Formula; Functional; Remark; Result
a single Zr adatom at an A step (with a square microfacet) of Hf(0001); transition-state theory on RPBE with PBEsol's prefactor; "the same calculation in r2SCAN+rVV10 missed its lab check on barriers; the slab's magnetism may be an artefact"; "jump rate per path parallel to the step at its foot, 25 °C 180 s⁻¹; jump rate per path parallel to the step at its foot, 100 °C 21000 s⁻¹; jump rate per path parallel to the step at its foot, 250 °C 4.6e+06 s⁻¹; jump rate per path parallel to the step at its foot, 400 °C 9.2e+07 s⁻¹"
a single Ir adatom at a B step (with a triangular microfacet), with Co in every second site of its edge, of Ir(111); transition-state theory on RPBE with PBEsol's prefactor; "the same calculation in r2SCAN+rVV10 missed its lab check on barriers; the adatom is metastable, as it's lower once it enters or rearranges the surface; the added element's arrangement is assumed"; "jump rate per path parallel to the step at its foot, 25 °C 0.24 s⁻¹; jump rate per path parallel to the step at its foot, 100 °C 85 s⁻¹; jump rate per path parallel to the step at its foot, 250 °C 70000 s⁻¹; jump rate per path parallel to the step at its foot, 400 °C 2.9e+06 s⁻¹"
stepped V(110) surface with a single Mg adatom at a close-packed step; transition-state theory on PBEsol; "the same calculation in r2SCAN+rVV10 missed its lab check on barriers; the search for paths was incomplete; a saddle lies slightly off the traced path"; jump rate per path parallel to the step at its foot, 25 °C 8.5e+10 s⁻¹